{"compound": "SrOsB", "space_group": "P4/nmm", "method": "DFT-r2SCAN", "cell volume per atom [Å3/atom]": 24.1}
{"compound": "Sr2NiTeO6", "space_group": "I4/m", "system": "transition: Néel", "method": "r²SCAN linear response, Monte Carlo", "Néel point calculated by the linear-response method [K]": 66, "observed": "Sr2NiTeO6 (monoclinic double perovskite, C2/m): Néel temperature = 35 K (powder)"}